{"formula": "zircon-type HfSiO4", "case": "+1.2% [100] uniaxial strain", "xc": "PBE", "remark": "doubtful", "m_e* [m0]": 2.73}
{"formula": "Sc3InAlN5", "sg": "R3m", "xc": "LDA", "m_e* [m0]": 0.45}
{"formula": "ordered Al0.5Ga1.5O3", "sg": "Cm", "case": "(010) biaxial strain, ε = +2%", "xc": "PBE+D3(BJ)", "m_e* [m0]": 0.26}
{"formula": "ordered MoSe0.25Te1.75", "sg": "Pm", "xc": "GLLB-SC", "remark": "doubtful", "m_e* [m0]": 0.53}
{"formula": "CsLiCrO4", "sg": "F-43m", "case": "(111) biaxial strain, ε = +1.5%", "xc": "PBE", "m_e* [m0]": 3.56}
{"formula": "BaSrZrTiO6", "sg": "Pmm2", "case": "+4.5% biaxial strain in the (001) plane", "xc": "r2SCAN", "remark": "doubtful: the result may have an error that comes from the set-up or the analysis", "m_e* [m0]": 1.54}
{"formula": "HfZr2GeO8", "sg": "P-4m2", "xc": "PBEsol", "m_e* [m0]": 0.34}
{"formula": "Zn6Te5O", "sg": "P31m", "xc": "r2SCAN", "m_e* [m0]": 0.11}
{"formula": "Rh2O3", "sg": "R-3c", "case": "(0001) biaxial strain, ε = -0.8%", "xc": "r2SCAN", "m_e* [m0]": 3.12}
{"formula": "chalcopyrite MgSiN2", "xc": "r2SCAN", "m_e* [m0]": 0.42}
{"formula": "Al4SnO8", "sg": "C2/m", "xc": "PBEsol", "m_e* [m0]": 0.40}
{"formula": "h-BN", "sg": "P63/mmc", "case": "+3% uniaxial strain along [0001]", "xc": "GLLB-SC", "m_e* [m0]": 0.73}
{"formula": "TaSbO5", "sg": "P1", "case": "P1 ordered phase, 67% dissimilar pairs", "xc": "WC", "m_e* [m0]": 0.48}
{"formula": "InLuO3", "sg": "R32", "xc": "PBE", "m_e* [m0]": 0.27}
{"formula": "BaSrHfZrO6", "sg": "P4/nmm", "xc": "PBEsol", "m_e* [m0]": 0.47}
{"formula": "NaInTe2", "sg": "I4/mcm", "case": "P = 0.5 GPa", "xc": "PBEsol+D3(BJ)", "m_e* [m0]": 0.23}